DFT results

* Ag3BiS4 in I-42m: BEEF-vdW (remark: without LO-TO splitting) maximum zone-center phonon frequency (no LO-TO splitting) 238 cm-1
* Ge2Sn in Imm2: DFT-PBEsol (remark: without LO-TO splitting) maximum zone-center phonon frequency (no LO-TO splitting) 262 cm-1
* SrCaPtAu in F-43m: DFT-HSE06 (remark: without LO-TO splitting) maximum zone-center phonon frequency (no LO-TO splitting) 176 cm-1
* GaO4V in Fd-3m: DFT-PBEsol (remark: without LO-TO splitting) maximum zone-center phonon frequency (no LO-TO splitting) 973 cm-1
* Ag2Sn3Sr in P6/mmm: BLYP (remark: without LO-TO splitting) maximum zone-center phonon frequency (no LO-TO splitting) 137 cm-1
* F2Ga2MoO8W in P-4m2, uniaxially strained by +0.8% along [100]: DFT-HSE06 (remark: without LO-TO splitting) maximum zone-center phonon frequency (no LO-TO splitting) 1045 cm-1
* Al2BaO4 in C2, uniaxially strained by -3.6% along [001]: DFT-PBEsol (remark: without LO-TO splitting) maximum zone-center phonon frequency (no LO-TO splitting) 928 cm-1
* AgAlHg2Te4 in I-42m, pressurized to 3 GPa: DFT-PBEsol (remark: without LO-TO splitting) maximum zone-center phonon frequency (no LO-TO splitting) 318 cm-1
* GeSn in P3m1: DFT-PBEsol (remark: without LO-TO splitting) maximum zone-center phonon frequency (no LO-TO splitting) 232 cm-1
* PdV2 in P4/nmm, pressurized to 2 GPa: DFT-HSE06 (remark: doubtful: the k-mesh, or the interpolation on it, may be too coarse; without LO-TO splitting) maximum zone-center phonon frequency (no LO-TO splitting) 357 cm-1
* Sr2SiS4 in Ama2: DFT-r2SCAN (remark: without LO-TO splitting) maximum zone-center phonon frequency (no LO-TO splitting) 533 cm-1
* NiRu5 in P-6m2, pressurized to 5 GPa: DFT-PBEsol (remark: without LO-TO splitting) maximum zone-center phonon frequency (no LO-TO splitting) 286 cm-1
* rhombohedral AlLaO3 in R-3c, under +0.75% shear between [1-100] and [11-20]: DFT-r2SCAN (remark: without LO-TO splitting) maximum zone-center phonon frequency (no LO-TO splitting) 767 cm-1
* CuGaMg4 in I422, +3% (100) biaxial strain, out-of-plane dimension fixed: DFT-r2SCAN (remark: without LO-TO splitting) maximum zone-center phonon frequency (no LO-TO splitting) 254 cm-1
* As2AuBa2Li in P-6m2, (10-10) plane strained biaxially by -2%: DFT-PBEsol (remark: without LO-TO splitting) maximum zone-center phonon frequency (no LO-TO splitting) 374 cm-1
* Ag2Br4Pb in C2/m, (010) plane strained biaxially by +1.5%: DFT-r2SCAN (remark: doubtful: it relaxed to a cell whose proportions differ from the given one's by over 8%; without LO-TO splitting) maximum zone-center phonon frequency (no LO-TO splitting) 152 cm-1
* NbO5V in P4/nmm: PET-OMat-S+D3(BJ) (machine-learned potential) (remark: without LO-TO splitting) maximum zone-center phonon frequency (no LO-TO splitting) 942 cm-1
* MnGaAl in P42/mmc: SevenNet-l3i5 (machine-learned potential) (remark: without LO-TO splitting) maximum zone-center phonon frequency (no LO-TO splitting) 359 cm-1
* Cl2HgO2Sr2 in C2/m, (001) plane strained biaxially by -0.5%: DFT-r2SCAN (remark: without LO-TO splitting) maximum zone-center phonon frequency (no LO-TO splitting) 615 cm-1
* double perovskite Sr2AlTaO6 in Fm-3m: DFT-r2SCAN (remark: without LO-TO splitting) maximum zone-center phonon frequency (no LO-TO splitting) 868 cm-1
* CaAuN in P42/mmc: PET-MAD-S 1.6 (machine-learned potential) (remark: without LO-TO splitting) maximum zone-center phonon frequency (no LO-TO splitting) 754 cm-1
* AlBi2Ga2Sb5 in R3m, fixed In2Ga2AlSb5 cell: DFT-r2SCAN (remark: without LO-TO splitting) maximum zone-center phonon frequency (no LO-TO splitting) 317 cm-1
* LaP2RhRu in I-4m2: SevenNet-l3i5 (machine-learned potential) (remark: without LO-TO splitting) maximum zone-center phonon frequency (no LO-TO splitting) 345 cm-1
* Ag2AlSbSe4 in I-4: PBEsol+D3(BJ) (remark: without LO-TO splitting) maximum zone-center phonon frequency (no LO-TO splitting) 353 cm-1